DFT results

With r2SCAN+rVV10, we obtain for a surface Hf atom (bonded to 4 O, and to F of the adsorbate; 0.9 Å below the adsorbate-free surface's top heavy atom) beside intact adsorbed BF3 on clean monoclinic HfO2(001) surface (coverage 0.95 per nm²) (remark: the surface is metastable, as it has a lower form; partly dissociated, with a bond stretched by over 18%; at best metastable, as a reacted form is lower; a bond of the surface opens) a shortest Hf–O bond length of 1.90 angstrom, a Hf-O bond length (max) of 2.13 angstrom and a surface–adsorbate Hf–F bond length of 2.08 angstrom.